Computed values

## FeB-type zirconium monosilicide, (100) face, 3.5 Å film
LDA results
density of electronic states g(E) within roughly 0.2 eV on either side of the Fermi level: 0.885 states/eV per atom